DFT results

- NbTi$_2$Si$_2$ (space group #127), neutral missing Nb atom, supercell of 30 atoms: revTPSS density of states within about 0.4 eV of the Fermi energy 0.603 states/eV per atom
- SnGaMg$_6$ (space group #123), neutral Ga antisite on the Mg site (next to 8 Mg and 4 Sn), supercell of 32 atoms: HISS density of states within about 0.4 eV of the Fermi energy 0.312 states/eV per atom
- Ge2SbTe2Se (space group Pm): vdW-DF-cx density of states within about 0.4 eV of the Fermi energy 0.238 states/eV per atom
- Sn$_2$Pt$_9$Sc (space group #123), Sn-site Ge, substitution level 1/4: r2SCAN meta-GGA density of states within about 0.4 eV of the Fermi energy 0.434 states/eV per atom
- titanium monotelluride (TiTe) (space group #187): DFT (PBEsol) density of states within about 0.4 eV of the Fermi energy 0.520 states/eV per atom
- In$_2$La$_6$CO (space group #225), C-site Cl, substitution level 1/4: r2SCAN meta-GGA density of states within about 0.4 eV of the Fermi energy 0.537 states/eV per atom
- W$_3$TaS$_5$Te$_3$ (space group #6): HISS density of states within about 0.4 eV of the Fermi energy 0.304 states/eV per atom
- CaPd6In6 (space group C2/m), neutral Pd-on-In antisite (14-fold site), 26-atom cell: vdW-DF3-opt2 density of states within about 0.4 eV of the Fermi energy 0.465 states/eV per atom